| Compound | Case | Functional | Remark | Work function change upon coating [eV] |
|---|---|---|---|---|
| bare Cu(111) | ordered monolayer of the phosphonic acid C18H39O3P (R-PO(OH)2 → RPO3* + H2, R = octadecyl), 3.64 molecules per nm², 1 per cell | r2SCAN+rVV10 on rev-vdW-DF2 geometries | this kind of calculation missed its lab check; such changes were mostly too negative | -0.79 |